Task: estimate the MACE-MPA-0 (machine-learned potential) result for Rh2Cd3 (P-3m1).
Answer: bulk modulus B 87 GPa

Task: estimate the WC result for cubic NiRhTe (No. 216).
Answer: average volume per atom 17.4 Å³/atom

Q: What does rev-vdW-DF2 give for trigonal ordered W0.5Mo0.5S0.25Se1.75 (No. 156) (+1.5% isotropic strain within the (0001) plane)?
A: The average electron effective mass is 0.69 m_0.

Task: estimate the mBJ result for double perovskite Ba2O6SbY (applied [110]–[001] shear of +2.25%) (remark: doubtful).
Answer: average electron effective mass 0.53 m_0

Task: estimate the SevenNet-0 (machine-learned potential) result for Mn2NiIn3 (P4/mmm) (+1% biaxial strain in the (110) plane).
Answer: average volume per atom 17.4 Å³/atom

Q: What does PET-OMAD-S (machine-learned potential) give for monoclinic HfO5W (No. 12) (uniaxial strain ε = -0.5% along [001])?
A: The strain-induced change in total energy is 0.131 meV/atom and the uniaxial stress (tension positive) is -0.554 GPa.

Task: estimate the HSE06 result for trigonal AlAsGaN (No. 156) (remark: doubtful: it includes the strain energy of another functional's geometry).
Answer: formation enthalpy -0.32 eV/atom

Q: What does vdW-DF give for In2Ga2PAsSb2 (Amm2)?
A: The calculated band-gap energy is 0.00 eV.